First-principles data

According to PBE+D3(BJ), As1 Ca1 Cd1 I1 (Pmm2) (under 1 GPa) has an electron effective mass m* of 0.21 mₑ. According to DFT-PBEsol, tantala (Pmmn) (+3% equibiaxial strain in (100), other strain components zero) has an electron effective mass m* of 0.52 mₑ. According to DFT-PBE, ordered Ge1.5Si1.5N4 (C2) (+1% uniaxial deformation along [100], cell otherwise fixed) has an electron effective mass m* of 0.34 mₑ. At the DFT (LDA) level, hexagonal boron nitride shows an electron effective mass m* of 0.51 mₑ. According to PBE+D3, C1 O8 Si3 (C2) (+1.5% equibiaxial strain in (001), other strain components zero) has an electron effective mass m* of 0.70 mₑ. At the GLLB-SC level, Mg3Al2N4 (C2/c) shows an electron effective mass m* of 0.30 mₑ. At the DFT (r2SCAN) level, ordered MoS0.25Se0.25Te1.5 (Pm) (+1.5% strain applied along the [010] axis) shows an electron effective mass m* of 0.61 mₑ. According to LDA+U, ordered Ba0.5Sr0.5TiO3 (Pm) (-1.5% strain applied along the [100] axis) has an electron effective mass m* of 0.72 mₑ. According to DFT-PBEsol, Al2 Ga3 In1 N6 (Cm) (+1.5% (010) biaxial strain) has an electron effective mass m* of 0.18 mₑ. According to PBEsol+D3(BJ), Mg10SSe8Te (Cm) has an electron effective mass m* of 0.18 mₑ. According to DFT-PBEsol, ordered CuGa0.5Al0.5O2 (P-3m1) has an electron effective mass m* of 0.53 mₑ. At the DFT-PBEsol level, Hf2 O8 Sn1 Zr1 (P1) shows an electron effective mass m* of 1.32 mₑ.